At the rev-vdW-DF2 level, an ordered monolayer of the thiol C6H5F9S (R-SH → RS* + ½ H2, R = 1H,1H,2H,2H-perfluorohexyl) on bare (0001)-oriented cobalt surface (3.17 molecules per nm², 1 per cell) (remark: this kind of calculation missed its lab check) shows an adlayer thickness from the outermost atom of the uncoated surface to that of the adsorbates, disregarding hydrogen of 8.4 angstrom. According to HSE06 hybrid DFT, a regular O atom (as a self-trapping site) near the interface of amorphous Al2O3 on amorphous InGa3Zn2O8 (1.9 Å into the amorphous Al2O3 from interface 2, at a site bonded to 2 Al) (remark: one site in one model; this method missed its lab check) has an isotropic HFCC (17O) of the atom with the largest spin population, charge state +1 of -64.4 MHz. At the harmonic transition-state theory on r²SCAN+rVV10//rev-vdW-DF2 level, the reaction Ru(EtCp)* → Ru(cyclo[C(CHCH3)CHCHCHCH])* + H* on Ru(10-11) (remark: the same calculation in rev-vdW-DF2 missed its lab check on barriers; an adsorbate's ring lies on the surface, and has nearly left its metal) shows a log10 of the backward rate constant in site⁻¹ s⁻¹ at 300 °C and unit coverages of 2.7. According to HSE06 on r²SCAN geometries, an O atom (bonded to 4 In; 3.63 Å from the defect) at an O vacancy with one H 3.8 Å away (charge -1; as H on metal; the missing O was bonded to 3 In and 1 Zn; the metals nearest to the vacant site are Zn at 1.8 Å, In at 1.8 Å, In at 2.2 Å, Zn at 2.9 Å and In at 3.2 Å) in a-InZnO (In:Zn = 2:1) (remark: such values missed their lab check; a learned potential made the glass; it may ionize in a larger cell; metals trap two of the electrons, and in HSE06 such forms are almost never as stable as charge +1) has a ¹⁷O C_Q of -1.27 MHz. At the r²SCAN+rVV10 level, the etch step (*Si)2(*SiH)Si(NH2) + H2O(g) → (*Si)2Si(NH2)(OH) + *SiH2 (H2O breaking the Si-Si dimer bond) on NH2/H-terminated Si(100)-(2×1) (one of each per dimer, all NH2 on one side of the row) (1.18 nm² cell) shows a zero-point energy term in the adsorption energy of the pre-reaction complex of 0.09 eV and a ZPE(product) − ZPE(separated reactants) of 0.03 eV. According to HSE06 hybrid DFT, Cd substituting for Sn (Cd_Sn) in cassiterite (SnO2) (charge +1, spin 3/2, about C1 symmetry, nucleus: O with 2 Sn at 2.12 to 2.13 Å and 1 Cd at 2.31 Å, with the most spin, mean of 2 alike) has a ¹⁷O A_iso of -15.7 MHz, a uniaxial hyperfine constant b of the oxygen-17 nucleus (A∥ = a + 2b) of -42.8 MHz, an oxygen-17 quadrupole coupling constant (QCC) of -13.7 MHz, a η of 0.49, a site spin magnetisation (Voronoi-cell integration) of 0.869 electrons and a s contribution to the site's PAW-sphere spin magnetisation of 0.013 electrons. According to RPBE ΔSCF on r²SCAN+rVV10 geometries, a W atom (bonded to O and 4 Cl, and to O of the surface) of intact adsorbed WOCl4 on (111) surface of iridium with 25% of its fcc hollows occupied by oxygen in a 2×2 superstructure (coverage 0.98 per nm²) (remark: not checked against measurements; partly dissociated, with a bond stretched by over 18%; at best metastable, as a reacted form is lower; a bond of the surface opens; less sure for a transition metal in a compound) has an EB(W 4f7/2) + φ(adsorbate-free surface) − EB(W 4f7/2 of gaseous WOCl4, site bonded to O and 4 Cl) of -3.58 eV. At the LAK on r²SCAN geometries level, an O atom (bonded to 1 In and 2 Ga; 3.58 Å from the defect) at an O vacancy with one H 2.1 Å away (charge -1; as H on metal; the missing O was bonded to 2 In and 1 Ga; the metals nearest to the vacant site are Ga at 1.6 Å, In at 2.0 Å, In at 2.2 Å, In at 3.7 Å and Ga at 3.7 Å) in a-InGaO (In:Ga = 1:1) (remark: such values missed their lab check; a learned potential made the glass; it may ionize in a larger cell; metals trap two of the electrons, and in HSE06 such forms are almost never as stable as charge +1) shows a ¹⁷O C_Q of 4.74 MHz.